Q: What does HSE06 hybrid DFT give for hexagonal Mg₄AsBr₄Cl (P6̄) (remark: doubtful: it includes the strain energy of another functional's geometry)?
A: The mixing energy relative to Mg₄AsCl₅ and Mg₄AsBr₅ in the P6̄2m structure is -0.729 meV/atom.